At the DFT-r2SCAN level, Rb4PdSi2O7 (space group #2) shows a me* (10° from [011]) of 1.6 mₑ and an effective electron mass at 11° to the a* axis of 7.1 mₑ.